Relaxed structures from a DFT study of these cases:
- a 2-atom Sb cluster on hydroxylated α-Al2O3(0001), with 15.3 bridging OH per nm²
- a single Sb adatom on hydroxylated α-Al2O3(0001), with 15.3 bridging OH per nm²
- a 3-atom Sb cluster on hydroxylated α-Al2O3(0001), with 15.3 bridging OH per nm²
- a 4-atom Sb cluster on hydroxylated α-Al2O3(0001), with 15.3 bridging OH per nm²
- a 5-atom Sb cluster on hydroxylated α-Al2O3(0001), with 15.3 bridging OH per nm²
- a 6-atom Sb cluster on hydroxylated α-Al2O3(0001), with 15.3 bridging OH per nm²

They can include metastable forms and reference structures, such as a clean host or a free molecule. Learned potentials proposed many of the starting structures, and made any amorphous part.

A slab (Al49H21O84Sb6), relaxed in PBEsol with the first 35 atoms held:
160
Lattice="12.5758 0 0 -6.2879 10.891 0 0 0 26" pbc="T T F"
Al 0.001 0 2
Al 8.085 1.556 2
Al 3.594 3.112 2
Al -0.897 4.668 2
Al 7.187 6.224 2
Al 2.696 7.78 2
Al -1.796 9.336 2
O 11.002 0.59 2.137
O 1.299 1.069 2.137
O 3.871 1.453 2.137
O 6.511 2.146 2.137
O 9.383 2.625 2.137
O -0.621 3.009 2.137
O 2.019 3.702 2.137
O 4.892 4.181 2.137
O 7.464 4.565 2.137
O -2.472 5.258 2.137
O 0.401 5.737 2.137
O 2.972 6.121 2.137
O 5.612 6.814 2.137
O -4.091 7.293 2.137
O -1.519 7.677 2.137
O 1.121 8.369 2.137
O 3.994 8.848 2.137
O 6.565 9.233 2.137
O -3.37 9.925 2.137
O -0.498 10.404 2.137
O 2.074 10.788 2.137
Al 5.39 1.038 3.002
Al 0.899 2.594 3.002
Al 8.984 4.149 3.002
Al 4.492 5.705 3.002
Al 0.001 7.261 3.002
Al -4.49 8.817 3.002
Al 3.594 10.373 3.002
Al 2.696 0.519 3.292
Al 10.779 2.074 3.293
Al 6.289 3.631 3.293
Al 1.798 5.187 3.293
Al -2.695 6.743 3.292
Al 5.39 8.298 3.293
Al 0.899 9.854 3.294
O 4.274 0.068 4.29
O 6.787 0.556 4.287
O 9.601 0.933 4.29
O -0.217 1.624 4.29
O 2.295 2.112 4.289
O 5.109 2.488 4.288
O 7.867 3.179 4.291
O 10.381 3.67 4.29
O 0.618 4.044 4.289
O 3.375 4.734 4.29
O 5.889 5.224 4.287
O 8.703 5.6 4.29
O -1.115 6.291 4.291
O 1.397 6.779 4.288
O 4.21 7.156 4.287
O 6.969 7.847 4.289
O -3.094 8.336 4.288
O -0.282 8.711 4.29
O 2.477 9.402 4.29
O 4.99 9.893 4.288
O -4.772 10.269 4.287
Al 8.084 1.554 5.166
Al 3.596 3.11 5.166
Al -0.896 4.667 5.159
Al 7.186 6.222 5.165
Al 2.696 7.778 5.164
Al -1.796 9.334 5.166
Al -6.287 10.89 5.159
Al 5.387 1.036 5.626
Al 0.899 2.592 5.622
Al 8.98 4.152 5.626
Al 4.489 5.704 5.624
Al -0.003 7.263 5.623
Al -4.493 8.818 5.623
Al 3.589 10.374 5.626
O 8.356 0.121 6.478
O 11.191 0.482 6.492
O 1.111 0.964 6.489
O 3.868 1.677 6.482
O 6.693 2.033 6.488
O 9.193 2.518 6.483
O -0.623 3.227 6.481
O 2.204 3.589 6.487
O 4.705 4.074 6.484
O 7.463 4.79 6.484
O -2.284 5.154 6.493
O 0.216 5.63 6.488
O 2.971 6.345 6.481
O 5.795 6.7 6.484
O 8.293 7.185 6.48
O -1.525 7.894 6.488
O 1.306 8.256 6.484
O 3.808 8.744 6.483
O 6.56 9.456 6.474
O -3.184 9.817 6.48
O -0.683 10.294 6.485
Al 2.701 0.517 7.415
Al 10.766 2.076 7.408
Al 6.287 3.629 7.41
Al 1.807 5.184 7.412
Al -2.711 6.748 7.415
Al 5.389 8.293 7.408
Al 0.902 9.852 7.413
Al 12.561 0.005 7.737
Al -0.908 4.68 7.735
Al 2.673 7.801 7.75
Al 8.059 1.571 7.756
Al 3.572 3.131 7.753
Al 7.16 6.243 7.753
Al -1.818 9.357 7.754
O 6.932 0.436 8.647
O 9.614 1.09 8.584
O 2.439 1.996 8.647
O 5.116 2.639 8.598
O -2.054 3.563 8.607
O 0.629 4.186 8.59
O 6.034 5.105 8.646
O 8.711 5.769 8.611
O 1.542 6.66 8.642
H -0.525 6.879 8.598
O 4.216 7.311 8.598
O 6.764 7.778 8.649
O -2.971 8.23 8.614
O -0.272 8.852 8.585
O 5.14 9.781 8.646
O -4.764 10.42 8.592
H 4.843 0.615 8.678
O -0.397 1.551 8.673
H 0.367 2.187 8.66
O 7.667 3.109 8.653
H 8.432 3.733 8.652
O 3.179 4.662 8.659
H 3.945 5.284 8.673
O -1.277 6.231 8.669
H 7.534 8.397 8.656
O 2.276 9.327 8.655
H 3.041 9.95 8.673
O -2.213 10.885 8.66
H 7.35 0.123 9.468
H 9.781 1.232 9.534
H 2.866 1.674 9.459
H 5.28 2.931 9.505
H -1.728 3.313 9.493
H 0.773 4.453 9.511
H 6.47 4.803 9.46
H 8.843 6.061 9.533
H 1.968 6.349 9.459
H 4.381 7.599 9.506
H -2.719 8.005 9.529
H -0.102 9.066 9.515
H 5.575 9.458 9.455
H -4.623 10.672 9.518
Sb -1.067 6.599 11.345
Sb -0.381 1.12 11.393
Sb 9.262 3.558 11.713
Sb -0.723 3.866 12.355
Sb 9.831 0.798 12.584
Sb -3.416 6.374 12.584

A slab (Al49H21O84Sb6), relaxed in rev-vdW-DF2 with the first 35 atoms held:
160
Lattice="12.5758 0 0 -6.2879 10.891 0 0 0 26" pbc="T T F"
Al 0.001 0 2
Al 8.085 1.556 2
Al 3.594 3.112 2
Al -0.897 4.668 2
Al 7.187 6.224 2
Al 2.696 7.78 2
Al -1.796 9.336 2
O 11.002 0.59 2.137
O 1.299 1.069 2.137
O 3.871 1.453 2.137
O 6.511 2.146 2.137
O 9.383 2.625 2.137
O -0.621 3.009 2.137
O 2.019 3.702 2.137
O 4.892 4.181 2.137
O 7.464 4.565 2.137
O -2.472 5.258 2.137
O 0.401 5.737 2.137
O 2.972 6.121 2.137
O 5.612 6.814 2.137
O -4.091 7.293 2.137
O -1.519 7.677 2.137
O 1.121 8.369 2.137
O 3.994 8.848 2.137
O 6.565 9.233 2.137
O -3.37 9.925 2.137
O -0.498 10.404 2.137
O 2.074 10.788 2.137
Al 5.39 1.038 3.002
Al 0.899 2.594 3.002
Al 8.984 4.149 3.002
Al 4.492 5.705 3.002
Al 0.001 7.261 3.002
Al -4.49 8.817 3.002
Al 3.594 10.373 3.002
Al 2.696 0.519 3.3
Al 10.779 2.074 3.3
Al 6.289 3.631 3.301
Al 1.798 5.187 3.3
Al -2.695 6.743 3.3
Al 5.39 8.298 3.3
Al 0.899 9.854 3.301
O 4.274 0.067 4.3
O 6.788 0.556 4.297
O 9.6 0.934 4.299
O -0.217 1.623 4.3
O 2.297 2.113 4.299
O 5.108 2.49 4.299
O 7.866 3.179 4.3
O 10.382 3.669 4.298
O 0.617 4.046 4.299
O 3.375 4.734 4.301
O 5.89 5.224 4.298
O 8.702 5.601 4.299
O -1.116 6.29 4.301
O 1.399 6.78 4.298
O 4.21 7.157 4.298
O 6.968 7.846 4.299
O -3.092 8.336 4.298
O -0.282 8.713 4.3
O 2.477 9.401 4.3
O 4.992 9.893 4.297
O -4.773 10.27 4.297
Al 8.084 1.554 5.179
Al 3.596 3.11 5.181
Al -0.897 4.667 5.174
Al 7.187 6.222 5.179
Al 2.696 7.778 5.179
Al -1.796 9.335 5.18
Al -6.287 10.89 5.174
Al 5.387 1.037 5.642
Al 0.899 2.593 5.638
Al 8.98 4.151 5.641
Al 4.489 5.705 5.641
Al -0.002 7.263 5.639
Al -4.493 8.818 5.639
Al 3.589 10.373 5.642
O 8.356 0.118 6.499
O 11.189 0.482 6.509
O 1.114 0.964 6.509
O 3.868 1.676 6.505
O 6.693 2.035 6.508
O 9.196 2.518 6.5
O -0.622 3.227 6.502
O 2.204 3.591 6.508
O 4.708 4.074 6.506
O 7.463 4.788 6.506
O -2.287 5.154 6.51
O 0.217 5.631 6.508
O 2.97 6.342 6.503
O 5.794 6.703 6.504
O 8.296 7.185 6.499
O -1.524 7.894 6.507
O 1.305 8.259 6.505
O 3.809 8.743 6.504
O 6.56 9.454 6.497
O -3.185 9.819 6.5
O -0.681 10.296 6.505
Al 2.701 0.516 7.44
Al 10.77 2.076 7.431
Al 6.289 3.629 7.438
Al 1.806 5.184 7.439
Al -2.707 6.747 7.438
Al 5.389 8.294 7.436
Al 0.902 9.853 7.442
Al 12.561 0.008 7.764
Al 8.061 1.572 7.779
Al 3.573 3.131 7.78
Al -0.91 4.682 7.762
Al 7.162 6.244 7.777
Al 2.673 7.8 7.777
Al -1.816 9.358 7.778
O 9.614 1.089 8.609
O 5.117 2.64 8.63
O -2.057 3.566 8.637
O 0.627 4.188 8.621
O 8.711 5.765 8.638
H -0.529 6.865 8.646
O 4.215 7.311 8.629
O -2.974 8.235 8.64
O -0.273 8.859 8.619
O -4.763 10.418 8.618
O 6.929 0.444 8.676
H 4.838 0.609 8.724
O -0.401 1.549 8.7
O 2.432 2.001 8.672
H 0.363 2.178 8.701
O 7.668 3.106 8.684
H 8.43 3.73 8.692
O 3.177 4.658 8.693
O 6.03 5.113 8.673
H 3.94 5.28 8.72
O -1.284 6.227 8.695
O 1.535 6.666 8.668
O 6.766 7.774 8.683
H 7.53 8.394 8.7
O 2.277 9.324 8.689
O 5.132 9.785 8.67
H 3.04 9.943 8.718
O -2.214 10.88 8.693
H 7.315 0.156 9.52
H 2.821 1.707 9.512
H 5.28 2.906 9.546
H -1.729 3.316 9.519
H 0.786 4.434 9.544
H 6.426 4.835 9.515
H 1.922 6.386 9.513
H 4.38 7.575 9.545
H -0.105 9.075 9.548
H 5.529 9.483 9.505
H -4.603 10.639 9.548
H 9.777 1.233 9.557
H 8.835 6.063 9.556
H -2.73 8.023 9.557
Sb -0.417 1.057 11.535
Sb -1.075 6.637 11.499
Sb 9.216 3.56 11.798
Sb -0.752 3.853 12.487
Sb 9.733 0.72 12.626
Sb -3.49 6.436 12.647

A slab (Al49H21O84Sb6), relaxed in PBEsol with the first 35 atoms held:
160
Lattice="12.5758 0 0 -6.2879 10.891 0 0 0 26" pbc="T T F"
Al 0.001 0 2
Al 8.085 1.556 2
Al 3.594 3.112 2
Al -0.897 4.668 2
Al 7.187 6.224 2
Al 2.696 7.78 2
Al -1.796 9.336 2
O 11.002 0.59 2.137
O 1.299 1.069 2.137
O 3.871 1.453 2.137
O 6.511 2.146 2.137
O 9.383 2.625 2.137
O -0.621 3.009 2.137
O 2.019 3.702 2.137
O 4.892 4.181 2.137
O 7.464 4.565 2.137
O -2.472 5.258 2.137
O 0.401 5.737 2.137
O 2.972 6.121 2.137
O 5.612 6.814 2.137
O -4.091 7.293 2.137
O -1.519 7.677 2.137
O 1.121 8.369 2.137
O 3.994 8.848 2.137
O 6.565 9.233 2.137
O -3.37 9.925 2.137
O -0.498 10.404 2.137
O 2.074 10.788 2.137
Al 5.39 1.038 3.002
Al 0.899 2.594 3.002
Al 8.984 4.149 3.002
Al 4.492 5.705 3.002
Al 0.001 7.261 3.002
Al -4.49 8.817 3.002
Al 3.594 10.373 3.002
Al 2.695 0.519 3.291
Al 10.78 2.075 3.291
Al 6.289 3.631 3.291
Al 1.797 5.187 3.292
Al -2.694 6.743 3.292
Al 5.39 8.298 3.292
Al 0.899 9.854 3.291
O 4.273 0.068 4.289
O 6.787 0.559 4.286
O 9.6 0.932 4.286
O -0.217 1.623 4.289
O 2.296 2.114 4.288
O 5.109 2.489 4.289
O 7.867 3.178 4.289
O 10.38 3.669 4.287
O 0.617 4.044 4.288
O 3.376 4.735 4.29
O 5.889 5.225 4.288
O 8.702 5.599 4.289
O -1.115 6.291 4.29
O 1.398 6.781 4.288
O 4.211 7.156 4.29
O 6.969 7.846 4.291
O -3.094 8.337 4.287
O -0.28 8.712 4.288
O 2.478 9.402 4.29
O 4.99 9.891 4.288
O -4.773 10.267 4.288
Al 8.086 1.554 5.162
Al 3.595 3.11 5.164
Al -0.897 4.666 5.165
Al 7.188 6.221 5.165
Al 2.696 7.778 5.165
Al -1.795 9.334 5.164
Al -6.286 10.889 5.163
Al 5.386 1.038 5.622
Al 0.895 2.593 5.623
Al 8.98 4.149 5.622
Al 4.488 5.705 5.623
Al -0.003 7.261 5.624
Al -4.494 8.816 5.623
Al 3.591 10.373 5.622
O 8.355 0.117 6.474
O 11.189 0.477 6.481
O 1.113 0.963 6.483
O 3.869 1.678 6.481
O 6.693 2.033 6.492
O 9.194 2.519 6.481
O -0.625 3.232 6.479
O 2.202 3.589 6.487
O 4.705 4.076 6.485
O 7.461 4.787 6.483
O -2.288 5.144 6.487
O 0.213 5.631 6.485
O 2.97 6.345 6.482
O 5.796 6.699 6.489
O 8.298 7.185 6.484
O -1.522 7.901 6.479
O 1.306 8.258 6.49
O 3.806 8.744 6.488
O 6.563 9.456 6.481
O -3.187 9.811 6.489
O -0.686 10.298 6.479
Al 2.695 0.516 7.409
Al 10.781 2.072 7.407
Al 6.288 3.628 7.409
Al 1.796 5.184 7.409
Al -2.693 6.74 7.408
Al 5.393 8.296 7.407
Al 0.893 9.851 7.406
Al 12.553 0.022 7.748
Al 8.066 1.572 7.745
Al 3.566 3.131 7.747
Al -1.82 9.354 7.749
Al -0.923 4.686 7.752
Al 7.164 6.244 7.75
Al 2.673 7.797 7.751
O 6.938 0.438 8.637
O 9.615 1.076 8.573
O 2.444 1.991 8.648
O 5.111 2.649 8.608
O 10.516 3.55 8.635
O 0.624 4.195 8.596
O 8.709 5.75 8.597
O 1.545 6.661 8.649
O 4.219 7.303 8.596
O -2.947 8.215 8.646
O -0.276 8.873 8.601
O 5.14 9.77 8.647
O -4.767 10.419 8.598
H 4.839 0.617 8.673
O -0.418 1.55 8.659
H 0.345 2.176 8.675
O 7.675 3.102 8.669
H 8.445 3.722 8.669
O 3.175 4.661 8.66
O 6.042 5.102 8.653
H 3.938 5.288 8.669
O -1.316 6.217 8.66
H -0.552 6.843 8.674
O 6.769 7.774 8.66
H 7.535 8.397 8.673
O 2.285 9.331 8.667
H 3.048 9.961 8.658
O -2.214 10.885 8.658
H 7.373 0.099 9.441
H 2.903 1.67 9.443
H 6.512 4.782 9.442
H 1.994 6.335 9.447
H -2.494 7.896 9.444
H 5.597 9.455 9.445
H 9.775 1.325 9.501
H 5.235 3.005 9.5
H -1.648 3.225 9.454
H 0.784 4.493 9.502
H 8.881 6.048 9.501
H 4.396 7.601 9.499
H -0.128 9.182 9.512
H -4.608 10.729 9.5
Sb 6.104 0.937 11.928
Sb 8.625 2.36 11.923
Sb 1.212 9.332 12.009
Sb 3.727 10.745 11.99
Sb 9.305 1.148 14.432
Sb 0.486 10.657 14.444

A slab (Al49H21O84Sb6), relaxed in rev-vdW-DF2 with the first 35 atoms held:
160
Lattice="12.5758 0 0 -6.2879 10.891 0 0 0 26" pbc="T T F"
Al 0.001 0 2
Al 8.085 1.556 2
Al 3.594 3.112 2
Al -0.897 4.668 2
Al 7.187 6.224 2
Al 2.696 7.78 2
Al -1.796 9.336 2
O 11.002 0.59 2.137
O 1.299 1.069 2.137
O 3.871 1.453 2.137
O 6.511 2.146 2.137
O 9.383 2.625 2.137
O -0.621 3.009 2.137
O 2.019 3.702 2.137
O 4.892 4.181 2.137
O 7.464 4.565 2.137
O -2.472 5.258 2.137
O 0.401 5.737 2.137
O 2.972 6.121 2.137
O 5.612 6.814 2.137
O -4.091 7.293 2.137
O -1.519 7.677 2.137
O 1.121 8.369 2.137
O 3.994 8.848 2.137
O 6.565 9.233 2.137
O -3.37 9.925 2.137
O -0.498 10.404 2.137
O 2.074 10.788 2.137
Al 5.39 1.038 3.002
Al 0.899 2.594 3.002
Al 8.984 4.149 3.002
Al 4.492 5.705 3.002
Al 0.001 7.261 3.002
Al -4.49 8.817 3.002
Al 3.594 10.373 3.002
Al 2.695 0.519 3.3
Al 10.78 2.075 3.3
Al 6.289 3.631 3.3
Al 1.797 5.187 3.301
Al -2.694 6.743 3.3
Al 5.39 8.298 3.301
Al 0.899 9.854 3.3
O 4.272 0.067 4.299
O 6.788 0.558 4.296
O 9.6 0.934 4.296
O -0.217 1.622 4.299
O 2.298 2.114 4.298
O 5.108 2.49 4.299
O 7.865 3.178 4.299
O 10.382 3.669 4.297
O 0.617 4.046 4.299
O 3.375 4.734 4.301
O 5.891 5.225 4.298
O 8.701 5.601 4.299
O -1.116 6.289 4.3
O 1.399 6.78 4.299
O 4.21 7.157 4.3
O 6.968 7.845 4.301
O -3.093 8.336 4.297
O -0.281 8.713 4.298
O 2.477 9.4 4.3
O 4.992 9.891 4.297
O -4.773 10.269 4.298
Al 8.086 1.554 5.175
Al 3.594 3.111 5.179
Al -0.897 4.666 5.18
Al 7.188 6.222 5.18
Al 2.696 7.778 5.179
Al -1.796 9.334 5.178
Al -6.286 10.89 5.179
Al 5.386 1.039 5.639
Al 0.896 2.594 5.64
Al 8.98 4.15 5.639
Al 4.489 5.706 5.641
Al -0.004 7.26 5.641
Al -4.494 8.816 5.64
Al 3.592 10.373 5.638
O 8.356 0.116 6.494
O 11.188 0.478 6.502
O 1.115 0.964 6.505
O 3.868 1.677 6.504
O 6.692 2.037 6.509
O 9.196 2.519 6.501
O -0.624 3.231 6.502
O 2.201 3.592 6.508
O 4.707 4.077 6.507
O 7.461 4.785 6.506
O -2.289 5.147 6.507
O 0.215 5.631 6.507
O 2.969 6.343 6.505
O 5.796 6.701 6.509
O 8.3 7.186 6.507
O -1.523 7.898 6.501
O 1.304 8.258 6.509
O 3.808 8.744 6.508
O 6.563 9.454 6.503
O -3.189 9.814 6.507
O -0.686 10.299 6.499
Al 2.696 0.517 7.437
Al 10.782 2.072 7.433
Al 6.288 3.629 7.437
Al 1.796 5.185 7.438
Al -2.692 6.74 7.437
Al 5.393 8.296 7.436
Al 0.894 9.852 7.428
Al 12.554 0.022 7.775
Al 8.066 1.573 7.767
Al 3.567 3.132 7.773
Al -0.922 4.687 7.778
Al 7.165 6.244 7.777
Al 2.673 7.799 7.777
Al -1.821 9.355 7.774
O 9.612 1.077 8.6
O 5.112 2.647 8.636
O 0.622 4.197 8.628
O 8.708 5.751 8.629
O 4.218 7.306 8.628
O -0.275 8.868 8.621
O -4.767 10.421 8.629
O 6.928 0.445 8.654
H 4.837 0.612 8.712
O -0.419 1.547 8.69
O 2.437 1.999 8.674
H 0.341 2.171 8.718
O 7.674 3.097 8.699
O 10.512 3.555 8.662
H 8.441 3.716 8.708
O 3.175 4.659 8.692
O 6.035 5.109 8.678
H 3.935 5.284 8.713
O -1.317 6.214 8.693
O 1.538 6.67 8.675
H -0.554 6.836 8.719
O 6.768 7.77 8.693
O -2.954 8.223 8.672
H 7.531 8.392 8.718
O 2.284 9.331 8.695
O 5.132 9.778 8.671
H 3.045 9.957 8.693
O -2.214 10.882 8.689
H 7.316 0.135 9.491
H 9.774 1.3 9.532
H 2.849 1.708 9.503
H 5.235 2.972 9.539
H -1.696 3.262 9.511
H 0.784 4.462 9.544
H 6.458 4.819 9.502
H 8.88 6.019 9.542
H 1.94 6.374 9.508
H 4.397 7.572 9.541
H -2.545 7.934 9.504
H -0.128 9.144 9.541
H 5.544 9.492 9.503
H -4.607 10.698 9.542
Sb 6.083 0.961 11.992
Sb 8.63 2.404 11.984
Sb 3.757 10.767 12.046
Sb 1.217 9.332 12.054
Sb 9.321 1.176 14.513
Sb 0.483 10.654 14.522
